Computed values

[rev-vdW-DF2] bare Mo(110), ordered monolayer of the carboxylic acid C19H38O2 (R-COOH → RCOO* + ½ H2, R = octadecyl), 4.09 molecules per nm², 2 per cell (remark: this kind of calculation missed its lab check; a carboxylate has bent over, and binds through its carbon too): d_SAM (top uncoated-surface atom to top adsorbate atom, excl. H) = 18.0 Å
[rev-vdW-DF2] clean W(110) single-crystal surface, ordered monolayer of the carboxylic acid C11H5F17O2 (R-COOH → RCOO* + ½ H2, R = 1H,1H,2H,2H-perfluorodecyl), 2.83 molecules per nm², 1 per cell (remark: this kind of calculation missed its lab check): d_SAM (top uncoated-surface atom to top adsorbate atom, excl. H) = 12.9 Å
[rev-vdW-DF2] clean Cu(100) single-crystal surface, ordered monolayer of the phosphonic acid C6H7O3P (R-PO(OH)2 → RPO3H* + ½ H2, R = phenyl), 5.26 molecules per nm², 2 per cell (remark: this kind of calculation missed its lab check; a proton has passed between the heads, so the equation gives their average form): d_SAM (top uncoated-surface atom to top adsorbate atom, excl. H) = 7.2 Å
[rev-vdW-DF2] pristine Cu₂O(111), ordered monolayer of the phosphonic acid C11H25O4P (R-PO(OH)2 → RPO3H* + H*, R = 11-hydroxyundecyl, H* on a surface anion), 4.84 molecules per nm², 3 per cell (remark: this kind of calculation missed its lab check; a non-stoichiometric surface may be more stable; not every molecule is bonded to the surface; protons moved, so the layer isn't quite the equation's product; includes a rearrangement of the surface): d_SAM (top uncoated-surface atom to top adsorbate atom, excl. H) = 16.2 Å